First-principles data

DFT-HSE06 gives MoW$_{2}$B$_{6}$ in R-3m (remark: doubtful: the cells may differ in a second way, such as a distortion that only some of them made, so their differences needn't come from the stated change) a max. Γ phonon freq. (computed cell) of 898.0 cm-1.
WC gives Sr$_{2}$CN$_{2}$F$_{2}$ in P-3m1 (-0.5% strain applied along the [1-100] axis) a strain energy per atom of 0.103 meV/atom and a uniaxial stress (tension positive) of -0.349 GPa.
DFT-PBEsol predicts that TmBi2Se4Br in P4/mmm has a net spin moment of 0.21 μ_B/atom.
DFT-r2SCAN gives Hf$_{3}$Zn$_{2}$In in P4/mmm a lattice constant a of 3.039 Å, a c of 12.29 Å, a density of 11.43 g/cm3 and a mean nearest-neighbour (NN) spacing of 2.891 Å.